crystal  symmetry  functional  ε$_{2}$ at 3 eV excluding the intraband (Drude) term  ε$_{2}$ at 5 eV excluding the intraband (Drude) term
CaCuAuSi$_{2}$  I-4m2  r2SCAN  14  6.2